At the DFT (PBEsol) level, indium (In) [Fm-3m, cubic] (remark: doubtful) shows an average Fermi velocity of 13.78 10⁵ m/s.
At the rSCAN level, HfTiN2 [P-6m2] (+2.25% shear strain between [11-20] and [1-100]) (remark: doubtful) shows an average Fermi velocity of 4.236 10⁵ m/s.
At the DFT (PBE) level, hexagonal close-packed tin (remark: doubtful) shows an average Fermi velocity of 11.94 10⁵ m/s.
According to DFT (PBEsol), Cu3Au-type CdPt₃ (remark: doubtful) has an average Fermi velocity of 4.021 10⁵ m/s.
According to WC, AlNb [P4/mmm] (on the lattice of AlMn) (remark: doubtful) has an average Fermi velocity of 6.700 10⁵ m/s.
At the PBE+D3(BJ) level, cuprous aluminate (CuAlO₂) [P4/mmm, tetragonal] shows an average Fermi velocity of 1.790 10⁵ m/s.
According to DFT (PBEsol), CuNi [P6₃/mmc, hexagonal] has an average Fermi velocity of 3.393 10⁵ m/s.
According to TPSS, PdMn [P-6m2, hexagonal] (remark: not the ground state; doubtful) has an average Fermi velocity of 6.276 10⁵ m/s.
According to DFT (PBE), AlCu [R-3m, rhombohedral] (remark: doubtful) has an average Fermi velocity of 8.970 10⁵ m/s.
According to DFT (r2SCAN), hcp rhenium [P6₃/mmc, hexagonal] (remark: doubtful) has an average Fermi velocity of 5.281 10⁵ m/s.
At the LDA (VWN) level, Mn2SeTe [P-6m2] shows an average Fermi velocity of 2.925 10⁵ m/s and a maximum spin magnetic moment on a single atom of 3.978 μB.
According to DFT (PBE), Bi₃Au [P4/mmm, tetragonal] (remark: doubtful) has an average Fermi velocity of 10.87 10⁵ m/s.
At the DFT (r2SCAN) level, titanium(II) sulfide (TiS) [P-6m2, hexagonal] shows an average Fermi velocity of 2.407 10⁵ m/s.
According to DFT (r2SCAN), Li2LaGa [Fm-3m] has an average Fermi velocity of 3.694 10⁵ m/s.
At the PBE+D3(BJ) level, CdI2-type platinum diselenide (remark: doubtful) shows an average Fermi velocity of 4.732 10⁵ m/s.
At the PBE+D3(BJ) level, PbCdNa₂ [F-43m, cubic] (remark: doubtful) shows an average Fermi velocity of 7.392 10⁵ m/s.
According to WC, LaAu₃ [Fm-3m, cubic] (with the lattice vectors of Mg₃La) has an average Fermi velocity of 7.319 10⁵ m/s.
According to DFT (LDA), CuAl₂ [P-3m1, trigonal] ((0001) plane strained biaxially by +2%) (remark: doubtful) has an average Fermi velocity of 10.03 10⁵ m/s and a strain energy Es of 6.598 meV per atom.
According to DFT (PBE), NiAgPCl [R3m, rhombohedral] has an average Fermi velocity of 2.301 10⁵ m/s.
At the DFT (r2SCAN) level, CuZrTa [I4mm, tetragonal] (remark: doubtful) shows an average Fermi velocity of 3.241 10⁵ m/s.
At the DFT (PBE) level, hafnium mononitride (HfN) [P6₃/mmc, hexagonal] (+2.4% uniaxial deformation along [0001]) (remark: doubtful) shows an average Fermi velocity of 5.025 10⁵ m/s.
According to DFT (PBE), PtBaSb [P-6m2, hexagonal] (remark: doubtful) has an average Fermi velocity of 4.383 10⁵ m/s.
According to DFT (PBE), AuGaOTe [R3m] (at 2 GPa) (remark: doubtful) has an average Fermi velocity of 8.569 10⁵ m/s.
According to DFT (PBEsol), AgCd [Pm-3m] (remark: doubtful) has an average Fermi velocity of 14.58 10⁵ m/s.
At the DFT (PBE) level, RhRu [R-3m, rhombohedral] ((11-20) in-plane biaxial strain of -2.25%, no out-of-plane cell relaxation) shows an average Fermi velocity of 6.193 10⁵ m/s, a strain energy Es of 33.59 meV per atom and an average in-plane stress (tensile positive) of -18.09 GPa.
According to DFT (PBEsol), anti-CdI2-type tantalum hemicarbide ((0001) plane strained biaxially by -2.4%) (remark: doubtful) has an average Fermi velocity of 3.574 10⁵ m/s.
At the DFT (r2SCAN) level, TlEuSSe [R3m, rhombohedral] shows an average Fermi velocity of 1.843 10⁵ m/s and a maximum spin magnetic moment on a single atom of 6.187 μB.
According to DFT (PBEsol), awaruite (FeNi₃) (remark: doubtful) has an average Fermi velocity of 2.884 10⁵ m/s.
According to DFT (PBE), Pt₂AgNi [P4/mmm, tetragonal] (with the lattice vectors of NiAgCu₂) (remark: doubtful) has an average Fermi velocity of 3.594 10⁵ m/s.
At the vdW-DF-cx level, VP2 [P6/mmm] (remark: doubtful) shows an average Fermi velocity of 4.597 10⁵ m/s.
According to DFT (LDA), SnAuAg₂ [P3m1, trigonal] (with the lattice vectors of Ag₂CuSn) has an average Fermi velocity of 9.875 10⁵ m/s.
According to PBE+SOC, AuCu3-type In₃Sc [Pm-3m, cubic] (remark: doubtful) has an average Fermi velocity of 5.621 10⁵ m/s.